{"compound": "MgAl2B6", "system": "(10-10) film, about 14 Å thick ({11-20} on the underlying hexagonal axes)", "method": "GGA-PBEsol", "D(E) averaged from about 0.2 eV below to about 0.2 eV above EF [states/eV per atom]": 0.155}
{"compound": "Rh2In2Sn", "system": "(10-10) film, about 8 Å thick (on the ordered crystal's own axes), with Ga for the outermost In", "method": "SOGGA", "D(E) averaged from about 0.2 eV below to about 0.2 eV above EF [states/eV per atom]": 0.502}